First-principles data

scalar-relativistic ωB97M-V gives an isolated neutral Co–Se atom pair (head-on impact, CM-frame energies, lowest electronic state obtained) (remark: not checked against measurements) a r_min at 1 eV of 1.658 Å, a r_min at 3 eV of 1.587 Å, a r_min at 10 eV of 1.439 Å, a r_min at 30 eV of 1.243 Å, a r_min at 100 eV of 1.000 Å and a r_min at 300 eV of 0.788 Å.
ωB97M-V/SMD//B3LYP-D4 gives the aqueous oxidation of the Si-Si bond of SiH(OSiH3)(SiH3)-SiH3 (a cluster model of silicon's native oxide) by HO2⁻ (reactants plus 3 explicit H2O, etchant conc. 1 M, multistep oxidative route) (remark: this method missed its lab check) a largest free energy barrier at 25 °C measured from the reactants or any preceding minimum of 27.5 kJ/mol, a lg(k/s⁻¹) per bond from Eyring theory at 25 °C and c(etchant) = 1 mol/L of 8.0 and a log_10 of the per-bond second-order Eyring rate constant (M⁻¹ s⁻¹) at 25 °C in the dilute limit of 8.0.
LC-ωPBE-D3(BJ)/SMD//B3LYP-D4 predicts that Si–Ge bond cleavage in SiH2(OH)-Ge(SiH3)3 (a cluster model of SiGe) by F⁻ in aqueous solution (3 additional explicit H₂O, etchant at 1 mol L⁻¹, associative reaction path) (remark: this method missed its lab check; ωB97M-V's barriers for Ge and SiGe are far above those from measured etch rates) has a largest free energy barrier at 25 °C measured from the reactants or any preceding minimum of 63.5 kJ/mol and a lg(k/s⁻¹) per bond from Eyring theory at 25 °C and c(etchant) = 1 mol/L of 1.7.
HISS gives Rh on Si's site in 4H-SiC (P63mc) (on the hexagonal site of Si, net spin 1 μB at charge 0 and 2 μB at charge -1) (remark: such values missed their lab check) an energy released on relaxing charge state 0 from the equilibrium geometry of charge state -1 to its own of 0.35 eV, a Huang–Rhys S of the final charge state 0 after a vertical transition at the geometry of charge state -1 of 5.0, a ħΩ (charge 0, 0/-1 configuration coordinate) of 63 meV, an energy released on relaxing charge state -1 from the equilibrium geometry of charge state 0 to its own of 0.36 eV, a Huang–Rhys S of the final charge state -1 after a vertical transition at the geometry of charge state 0 of 5.0 and a ħΩ (charge -1, 0/-1 configuration coordinate) of 64 meV.
HSE06 on r²SCAN geometries gives a Ga atom (bonded to 5 O; 3.62 Å from the defect) at an O vacancy (charge +2; the missing O was bonded to 1 In and 2 Ga; nearest metals In at 2.3 Å, Ga at 2.5 Å, Zn at 2.9 Å, Ga at 3.1 Å and Ga at 3.5 Å) in amorphous InGaZnO4 of low density (5.53 g/cm³) (remark: such values missed their lab check; a learned potential made the glass) a ⁷¹Ga quadrupolar coupling constant C_Q of -19.0 MHz.
r2SCAN predicts that hydrogen interstitial defect in a-In-Ga-O, In/Ga = 2/1 (In–H–In bridge in charge state -1, bonds of 1.89 and 2.29 Å, min. H···O separation 2.45 Å) (remark: a learned potential made the glass; this method's wavenumbers just missed their lab check) has a highest harmonic vibrational frequency of H of 1200 1/cm and a Bader charge of H of -0.46 e.
r²SCAN+rVV10//rev-vdW-DF2 gives the reaction NH3* → NH2* + H* on Ir(111) precovered with 1.9 acac per nm² (1.61 nm² cell, acac: acetylacetonate) (remark: not checked against measurements) a reaction energy with each species adsorbed separately of 0.61 eV.
r²SCAN on r²SCAN+rVV10 geometries gives an Al atom (bonded to O and 2 C, and to O of the surface) of intact adsorbed AlMe2(OiPr) on α-cristobalite SiO2 (101) with a trimethylsiloxy grafting density of 2.4 nm⁻² and a surface OH density of 2.4 nm⁻² (adsorption density 0.61 nm⁻²) (remark: one of several forms of this termination) a Bader charge on Al in the ground state of 2.36 e, a Bader charge of Al with the core hole (hole charge included) of 2.58 e and an increase in the adsorbate's Bader electron population with the core hole (an overestimate of the charge transfer) of 0.16.
RPBE//rev-vdW-DF2 gives the reaction AlH3* → AlH2* + H* on Cu(111) (remark: this method puts whole depositions too far uphill) a reaction energy with each species adsorbed separately of -0.07 eV.
r²SCAN+rVV10 gives the Mo(110) surface carrying 10.7 adsorbed chlorine atoms per nm², with no termination before adsorption (surface unit cell of 0.84 nm²) a N_broken (back bonds, per cell) of 0.0.
r²SCAN molecular dynamics predicts that the recoil ejection of Mg from the surface of pristine MgO(100) (Mg atom 0.04 Å below the topmost atom, with 5 Mg-O bonds to the surface, 12.64 eV recoil along the outward surface normal, 1.41 nm² cell, 0 K, single trajectory) has a kinetic energy of Mg along the surface normal at t = 62.32 fs of 0.79 eV and a kinetic energy of Mg along the surface normal at t = 86.32 fs of 0.43 eV.
LDA predicts that In-doped, O-deficient anatase TiO2 (2 In_Ti + 1 V_O in 24 f.u.) (lowest-energy configuration found, zero stress, space group Pmm2, ideal anatase axes a ≤ b) (remark: not checked against measurements; includes local shifts around the defects) has an average polar displacement of Ti along a of 0.000 Å, an average polar displacement of Ti along b of 0.000 Å, a mean Ti polar displacement along the c axis of 0.009 Å and an ionic polarization P_ion (nominal charges) of 1.3 μC cm⁻².
RPBE//rev-vdW-DF2 gives CNH2/CoSi(100) with mixed Co/Si termination (remark: the same calculation in rev-vdW-DF2 missed its lab check) a formation energy (gas-phase references: CH4, NH3, H2) of 2.20 eV.
r2SCAN predicts that a Ga atom (neighbours O at 1.84, 1.85 and 1.87 Å; nearest metal Zn at 2.58 Å; 1.48 Å from the defect) with the most spin in its sphere at an O vacancy (charge +1; the missing O was bonded to 2 Ga and 1 Zn; nearest metals Ga at 1.5 Å, Ga at 2.0 Å, Zn at 2.1 Å, Ga at 3.3 Å and Ga at 3.4 Å) in amorphous oxide of Ga and Zn in the atomic ratio 1:1 (remark: not checked against measurements; a learned potential made the glass; this method's Ga and In couplings were 30 to 70% too small in two measured radicals; the isotropic part lacks core polarization; this form is never the stable one in HSE06) has an isotropic hyperfine parameter for ⁶⁹Ga of 1373 MHz, a smallest-magnitude ⁶⁹Ga A-tensor principal value of 1296 MHz, a ⁶⁹Ga hyperfine principal value (intermediate in magnitude) of 1300 MHz and a gallium-69 principal hyperfine parameter A of largest magnitude of 1523 MHz.
r²SCAN+rVV10//rev-vdW-DF2 predicts that SiCl3 on the silicon-terminated PtSi(011) surface, Miller index referred to axes b < a < c (remark: the same calculation in rev-vdW-DF2 missed its lab check) has a formation energy (gas-phase references: HCl, SiH4, H2) of -3.76 eV.
HSE06 on r²SCAN geometries gives a Zn atom (bonded to 4 O and 1 H; to 5 O without the defect; 2.07 Å from the defect) at an O vacancy holding one H (charge +1; as H on metal; the missing O was bonded to 1 Ga and 3 Zn; nearest metals Ga at 1.7 Å, Zn at 2.1 Å, Zn at 2.4 Å, Zn at 2.8 Å and Zn at 3.3 Å) in non-crystalline In–Ga–Zn oxide with [In]:[Ga]:[Zn] = 1:3:6 (remark: such values missed their lab check; a learned potential made the glass) a zinc-67 quadrupolar coupling C_Q of 29.0 MHz.
HSE06 on r²SCAN+rVV10 geometries gives polar orthorhombic Hf0.5Zr0.5O2 with Ti substituting for 6.25% of the cations ((111)-oriented film at -1% epitaxial strain, biaxial, one Hf15Zr15Ti2O64 special quasirandom structure, uniform switching through the Pbcm phase, oxygen ions passing through the cation planes) (remark: not checked against measurements) an energy barrier to polarisation reversal, ΔEb of 156.6 meV per formula unit.
r²SCAN+rVV10 predicts that a slab model of the monoclinic Hf0.5Zr0.5O2 (100) surface (P21/c, free-standing, 6 cation layers) (Hf and Zr on alternating planes, each surface covered with 2 NH3 per 27 Å² cell) (remark: not checked against measurements; sensitive to the arrangement of H; the k-mesh can miss a band edge) has a χ (bulk CBM, two-surface average) of 0.19 eV.
r2SCAN predicts that As substituting for Si at the coincidence interface of C54 TiSi2(001) with bcc Ta(110) (substituting for Si 1.1 Å from the interface plane, one solute atom per 1.18 nm², matched at 6:15 surface cells, rotated by 10.7°, Ta strained by 1.6% and 0.2%, with a the shortest axis and c the longest) (remark: not checked against measurements; an idealized interface, with no sites tried inside the Ta) has a segregation energy relative to a substitutional site in bulk TiSi2 (negative = favorable segregation) of -0.06 eV.
r²SCAN with HSE06 band edges gives interstitial P in cubic SrTiO3 (Pm-3m) (remark: a lower state may be missing; a charge may not be stable; an unsure finite-size correction; the host's gap is unsure) a transition level (5+/3+) above Ev of 2.56 eV and a transition level (5+/3+) below Ec of 0.77 eV.
r²SCAN+rVV10 predicts that the added Al atom (originally bonded to 5 F) carrying 1 NMe2 (the surface has 1 F fewer) on α-AlF3(01-12) with one added AlF3 unit (1.92 nm² cell) has a Bader atomic charge of Al of 2.61 e, a total ligand charge by Bader partitioning of -0.76 e, a Δz(Al), outward positive of 0.00 Å, a length of the shortest bond between Al and a surface atom of 1.84 Å and a number of remaining Al–surface bonds of 3.
harmonic transition-state theory on RPBE//rev-vdW-DF2 gives the decomposition IrCl* ⟶ Ir* + Cl* over Al/Ir-terminated IrAl(110) a decadic logarithm of the forward rate coefficient in s⁻¹ at 200 °C of 3.7, a decadic logarithm of the forward rate coefficient in s⁻¹ at 300 °C of 5.2, a decadic logarithm of the forward rate coefficient in s⁻¹ at 400 °C of 6.3 and a common logarithm of the rate constant of the back reaction in s⁻¹ per site, at 300 °C and unit coverages of 11.7.
r²SCAN+rVV10 gives a dangling bond on an N atom bonded to two Si, near the Si3N4–Si(001) interface (3.1 Å into the amorphous Si3N4 from interface 1, total charge 0, reaction: N• + H2 → N-H + H) (remark: one path at one site in one model; the products have a lower arrangement; not checked against measurements) a reverse activation energy of 0.53 eV.
r²SCAN+rVV10 gives the band of the symmetric Hf-O stretch of O bonded to C and Hf (one mode per cell) at the reacting site after the step N-H* + Hf(OMe)4 → N-Hf(OMe)3* + MeOH on (0001) face of beta-Si3N4 carrying 6.0 NH2 sites and 6.0 NH sites per nm² (1.5 nm² supercell) (remark: not checked against measurements; the product may have lower forms; less sure, as it couples to atoms that were held) an IR intensity per cell with the field normal to the surface of 16 km/mol.
B2GP-PLYP-D3(BJ)//ωB97X-D3(BJ) gives InBrI⁺ formation from gas-phase InBr2I (e⁻ + InBr2I → InBrI⁺ + Br + 2e⁻) (remark: not checked against measurements) a thermochemical threshold at 0 K of 10.65 eV.
ωB97M(2)//PBE0-D3(BJ) gives the gas-phase reaction PH2(OMe) → PH3 + HCHO (remark: not checked against measurements) a ΔH‡ (298 K), one step of 318.6 kJ/mol.
r²SCAN-D4/SMD//B3LYP-D4 with 12 explicit outer waters gives the aqueous equilibrium [Ni(H2O)6]²⁺ + C2H7NO ⇌ [Ni(C2H7NO)(H2O)4]²⁺ + 2 H2O (ligand, in any protonation state: ethanolamine) (remark: the same calculation in ωB97M-V/SMD missed its lab check; the method's mean absolute error on like measurements is 1.9 log units) a base-10 logarithm of the binding constant K at 25 °C of 6.6.
LAK + defect scattering theory gives Sb on the Ti site in TiSi2 (Fddd, orthorhombic) (a < b < c axis setting) (remark: not checked against measurements) a direction-averaged residual resistivity per atomic percent in the dilute limit of 34.1 μΩ cm per at.%.
HSE06 predicts that substitutional O paired with substitutional Al in cubic diamond (C) (charge-state-specific ground-state geometry) has a V_rel (q = 0) of 11.6 Å^3, a lowest (most negative or least positive) strain derivative of the formation energy among defect orientations, (001) biaxial tension, q = 0 of -660 meV/%, a maximum dE_f/dε over defect orientations for biaxial tensile strain in the (001) plane, charge state 0 of -471 meV/%, a strain derivative of the defect formation energy for uniaxial stress along [110] (tensile strain positive), charge state 0, minimum over defect orientations of -423 meV/% and a rate of change of the formation energy with uniaxial-stress tensile strain along [110], q = 0, highest value over orientations of -226 meV/%.
r2SCAN predicts that an O atom (bonded to 2 In and 1 Zn; 2.68 Å from the defect) at interstitial H (charge +1; as a hydroxyl; nearest metals Zn at 2.4 Å, Zn at 2.5 Å, Zn at 2.6 Å, In at 2.7 Å and Zn at 2.8 Å) in amorphous oxide of In and Zn in the atomic ratio 1:3 (remark: not checked against measurements; a learned potential made the glass; includes a lasting rearrangement of the glass; without the cell's charged background, about 0.2 eV higher per unit of positive charge; with the core hole its sign may differ) has an initial-state O 1s core-level shift (CLS) from the mean O binding energy in the defect-free film of -0.13 eV and a defect-induced initial-state shift in the O 1s binding energy of the same atom of 0.11 eV.
optB88-vdW//rev-vdW-DF2 predicts that the elementary step SiH3I* → SiH3* + I* at the Si/Ti-terminated (0001) surface of Ti5Si3 (remark: the same calculation in rev-vdW-DF2 missed its lab check; the program warned about an electronic state; an adsorbate has partly split; it probably has a faster way to split) has a transition-state energy relative to the adsorbed reactant of 0.42 eV.
r²SCAN-D4//PBE0-D3(BJ) gives the gas-phase reaction La(OiPr)3 + H2O → La(OH)(OiPr)2 + iPrOH (remark: not checked against measurements; the saddle lies below the separated products; the reactants first form a complex; the barrier from the reactants' complex may be much higher) an enthalpy of activation, ΔH‡, at T = 298 K for a single step, with separated reactants as the zero of enthalpy of -65.8 kJ/mol.